First-principles data

As3 Ba1 (P2₁/c), (010) slab, slab thickness = 3.9 Å by MACE-MPA-0 (machine-learned potential) => surface energy 0.35 J/m2
As2 Au1 Pd1 Sr1 (P4/nmm), (100) slab, slab thickness = 8.9 Å by DFT-HSE06 (remark: doubtful: it includes the strain energy of another functional's geometry) => surface energy 0.72 J/m2
Hf1 Mg1 Zn1 (P4/nmm), (100) slab, slab thickness = 8.0 Å by DFT-PBEsol => surface energy 1.44 J/m2
In1 Pt1 Sr1 (P6̄2m), (101̄0) slab, slab thickness = 6.6 Å by DFT-PBEsol => surface energy 0.84 J/m2
Se1 Zn1 (R3m), (112̄0) slab, slab thickness = 8.0 Å by optB88-vdW (remark: doubtful: it includes the strain energy of another functional's geometry) => surface energy 0.53 J/m2 [expt.: Se1 Zn1 (F-43m): surface energy 0.6 J/m² ((110) face, fracture energy, fracture experiments)]
Al1 Ga1 In2 Se6 (C2/c), (110) slab, slab thickness = 8.7 Å by HSEsol (remark: doubtful: it includes the strain energy of another functional's geometry) => surface energy 0.35 J/m2
Ca1 K2 S4 Sn2 (C2/m), (100) slab, slab thickness = 13.0 Å by PET-OMAD-S (machine-learned potential) => surface energy 0.33 J/m2
K1 Li2 Lu1 Sb2 (P3̄m1), (112̄0) slab, slab thickness = 6.9 Å by r2SCAN+rVV10+SOC (remark: doubtful: it includes the strain energy of another functional's geometry) => surface energy 0.62 J/m2